Simulation summary

Within r²SCAN, Ca7La in #229 is found to have a magnetization M of 0.00 μB per atom.
Within r²SCAN, cubic CsPbBr3 in Pm-3m is found to have an ε_elec from r2SCAN of 4.28.
Cs3CoF6 in #87 (without spin polarization) was studied in r2SCAN+U, where its formation energy per atom equals -2.72 eV per atom.
GeSeS in #6 was studied in r²SCAN, where its ε_elec from r2SCAN equals 6.07.
Na2ZnSiSe4 in #5 was studied in r²SCAN, where its mean atomic volume equals 24.5 Å³ per atom.
Within r²SCAN, Mn5P2Te2 in #164 is found to have an energy gain of the FM state over the most stable alternative spin configuration of -298 meV per magnetic atom.
Within r²SCAN, ZrReB in #51 is found to have a formation energy per atom of -0.51 eV per atom.
EuBiSb in #63 was studied in r2SCAN+rVV10, where its mean atomic volume equals 29.9 Å³ per atom.
Sr4Fe3PtO12 in Im-3m was studied in GGA-PBE, where its mean atomic volume equals 11.8 Å³ per atom.
LiY2CuTe4 in #160 was studied in r2SCAN+rVV10, where its ρ_calc equals 5.60 g/cm3, its decomposition energy (negative if stable) equals 18 meV/atom and its E_coh equals 4.34 eV per atom.
FeCo2PdN in #123 was studied in r²SCAN, where its mean atomic volume equals 11.0 Å³ per atom.
B1 lutetium(III) nitride was studied in r²SCAN, where its ρ_calc equals 11.81 g/cm3 and its E_coh equals 6.63 eV per atom. In experiments on it, the density is 11.6 g/cm³.
GdMg5Bi4 in P-3m1 was studied in r2SCAN+rVV10, where its mean atomic volume equals 28.4 Å³ per atom.
Within r2SCAN+rVV10, N2S3Cl2 (chlorothiodithiazyl chloride) in #4 is found to have a theoretical minimum direct band gap of 1.17 eV.
Heusler Fe2TiSn in Fm-3m was studied in GGA-PBE, where its magnetization M equals 0.00 μB per atom.
FrIF in #139 was studied in r2SCAN+rVV10, where its magnetization M equals 0.00 μB per atom.